[PET-OMAD-S (machine-learned potential)] tetragonal Pb14 Pd5 Pt1 [I4mm]: Debye temperature (elastic) = 116.8 K
[PET-MAD-S 1.6 (machine-learned potential)] monoclinic Sb3 W2 [C2/m]: Debye temperature (elastic) = 269.1 K
[PBEsol] orthorhombic Au3 In5 Sb1 [Imm2]: Debye temperature (elastic) = 166.0 K
[PBEsol] monoclinic ordered ZnSiAs₀.₅P₁.₅ [C2]: Debye temperature (elastic) = 456.8 K
[PBEsol] orthorhombic Ge3 Pb1 Si2 [C222₁]: Debye temperature (elastic) = 314.7 K
[PBEsol] orthorhombic Al2 In1 P1 Sb2 [Imm2]: Debye temperature (elastic) = 285.6 K
[PBEsol] monoclinic Ga2 Pd1 Si1 Sr1 [C2]: Debye temperature (elastic) = 304.8 K
[r²SCAN] monoclinic Cl1 F4 Ge2 I1 K2 [Pm]: Debye temperature (elastic) = 117.2 K
[PBEsol] orthorhombic La5 Ru1 Sn2 [Pbam]: Debye temperature (elastic) = 195.5 K
[MACE-MPA-0 (machine-learned potential)] orthorhombic Cu1 Sn4 [Ccce]: Debye temperature (elastic) = 132.5 K
[EAM (force field)] Co4NiAl3 [Cmmm]: Debye temperature (elastic) = 470.3 K
[PBEsol] orthorhombic Bi1 Ge1 Y1 [Cmcm]: Debye temperature (elastic) = 248.9 K